{"formula": "Zr2InN", "sg": "R-3m", "case": "(11-20) surface, 9.8 Å film", "xc": "HSE", "work function Φ [eV]": 3.28}
{"formula": "Li2BaMnV2O8", "sg": "P-3, #147", "case": "neutral vacant O site (Va_O) (5-fold site), 42-atom supercell, elemental reference states", "xc": "r²SCAN", "remark": "doubtful: the run may have ended in a false, metastable or unconverged electronic or spin state", "formation energy [eV]": 5.50}
{"formula": "Ta8Ru", "sg": "I4/mmm, #139", "xc": "MACE-MPA-0 (machine-learned potential)", "remark": "without LO-TO splitting", "highest Γ-point phonon frequency [cm-1]": 166}
{"formula": "Ca2Mn2P2N(010) slab", "sg": "C2/m, #12", "case": "d_slab = 7.4 Å", "xc": "GGA-PBEsol", "surface energy σ [J/m^2]": 1.71}
{"formula": "Mn4Ru4Rh4Si3Ge", "sg": "P-43m, #215", "xc": "GGA-PBEsol", "mass per unit volume [g/cm³]": 9.649, "mean nearest-neighbor separation [angstrom]": 2.540, "cell parameter a [angstrom]": 5.899, "average distance from Ge to its 8 nearest neighbors [angstrom]": 2.581, "average distance from Si to its 8 nearest neighbors [angstrom]": 2.545}
{"formula": "Ba2P7I", "sg": "P21/m, #11", "case": "neutral vacant Ba site (VBa) (next to 1 I and 10 P), simulation box of 40 atoms", "xc": "r²SCAN", "remark": "doubtful: the moment doesn't fit the electron count, so bands are partly filled on this k-mesh", "total spin magnetic moment of the cell [Bohr magnetons]": 1, "largest single-site spin moment (m_max) [Bohr magnetons]": 0.114}
{"formula": "YTeBr", "sg": "Pmmn", "xc": "LDA", "B_0 [GPa]": 30}
{"formula": "Mo3Te4", "sg": "R-3, #148", "case": "Cu-on-Mo substitution (CuMo), site fraction 1/12", "xc": "GGA-PBEsol", "computed energy gap between occupied and unoccupied states [eV]": 0.000}
{"formula": "HfNiP", "sg": "Pnma, #62", "xc": "PBEsol+DMFT", "long-time d-shell moment in the paramagnet (maximum over sites) [Bohr magnetons]": 0.029, "largest instantaneous d-shell magnetic moment [Bohr magnetons]": 0.988, "quasiparticle mass enhancement 1/Z": 1.090}
{"formula": "cubic BaSnO3", "sg": "Pm-3m", "case": "Sc substituting for Sn, 1 in 8", "xc": "MN15-L", "remark": "doubtful", "total spin magnetic moment of the cell [Bohr magnetons]": 0.333, "largest single-site spin moment (m_max) [Bohr magnetons]": 0.038}
{"formula": "Al3As2Sb", "sg": "Pmn21, #31", "case": "Si-on-Al substitution (SiAl) (next to 4 As), site fraction 1/12", "xc": "HSE", "computed largest spacing between adjacent energy levels near the Fermi level [eV]": 0.810, "computed energy gap between occupied and unoccupied states [eV]": 0.000}
{"formula": "InAsS", "sg": "P21/m", "xc": "HISS+SOC", "remark": "doubtful: it relaxed to a cell whose proportions differ from the given one's by over 8%", "computed largest spacing between adjacent energy levels near the Fermi level [eV]": 0.204, "computed energy gap between occupied and unoccupied states [eV]": 0.204}